Calculated properties

formula & symmetry & method & remark & E_form [eV/atom] \\
\hline
Ga1 N1 Zr2 & No. 194 & HSE & doubtful: it includes the strain energy of another functional's geometry & -1.26 \\
Al4 La1 Nb1 & No. 216 & r2SCAN-L & - & -0.29 \\
Br1 Cl3 S2 Sr4 & No. 8 & WC & doubtful: it includes the strain energy of another functional's geometry & -2.34 \\
Ag2 Ga1 Sc1 Se4 & No. 82 & WC & - & -0.66 \\
Br6 Cd1 Cs2 Mg1 & No. 225 & r2SCAN+rVV10 & doubtful: it includes the strain energy of another functional's geometry & -1.85 \\
Ir1 Li1 Pb1 Zr1 & No. 216 & HSE & doubtful: it includes the strain energy of another functional's geometry & -0.69 \\
Rh1 Sb1 Sr1 & No. 194 & BEEF-vdW & - & -0.70 \\
Cu2 Ni1 Sr1 & No. 160 & PET-OMat-S (machine-learned potential) & - & -0.07 \\
Cs2 S4 Sn1 Th1 & No. 10 & SevenNet-0 (machine-learned potential) & - & -1.35 \\
Ge2 Mg1 O6 Zn1 & No. 15 & r2SCAN+D3(BJ) & doubtful: it includes the strain energy of another functional's geometry & -2.08 \\
Cu1 Hg1 In1 S1 Te2 & No. 1 & r²SCAN & - & -0.36 \\
Ag1 Al4 Ti5 & No. 123 & HSE & doubtful: it includes the strain energy of another functional's geometry & -0.34 \\